Within PW91, an ultrathin sheet of PTeAsSe$_{2}$ (uniaxial strain of +1.5% in the sheet plane, transverse to the shortest primitive vector) (remark: doubtful: the k-points may have missed a band edge, or a crossing of bands) is found to have a valence band maximum below the vacuum level of 4.50 eV.

Sn2Si3Ge5 (I-4m2) (+2.4% biaxial strain in the (001) plane, other dimensions held) was studied in GFN1-xTB (tight binding), where its E$_{strained}$ − E$_{unstrained}$ equals 13.43 meV/atom and its average in-plane stress (tensile positive) equals 3.382 GPa.

ordered MgS$_{0.5}$Se$_{0.5}$ (P$\bar{4}$m2, No. 115) (-2% (001) biaxial strain) was studied in DFT-PBEsol (remark: without LO-TO splitting), where its highest Γ-point phonon frequency equals 338 cm^-1.

Experiment gives SiO2 (phase not stated) a band gap of 9.0 eV (indirect). orthorhombic tridymite (silica) (C222$_{1}$, No. 20) was studied in HSE06@PBE, where its computed bandgap energy equals 7.41 eV.

tetragonal tin monoxide was studied in optB88-vdW (remark: doubtful: the pseudopotential, basis or grid may have caused an error; without LO-TO splitting), where its highest Γ-point phonon frequency equals 545 cm^-1.

Within DFT-PBE, Ta$_{3}$S$_{2}$ (Aem2, No. 39) (+3% biaxial (100) strain at constant perpendicular cell length) is found to have a computed bandgap energy of 0.00 eV.

K$_{2}$YTe$_{2}$F (Cmmm, No. 65) (in the unit cell of Ag$_{2}$YTe$_{2}$F) was studied in DFT (r2SCAN), where its computed bandgap energy equals 0.89 eV.

Within DFT-PBE, R-phase bismuth ferrite (-1.5% (0001) biaxial strain) (remark: not the ground state) is found to have an out-of-plane strain ε$_{⊥}$ for the (0001) orientation of 0.878 %.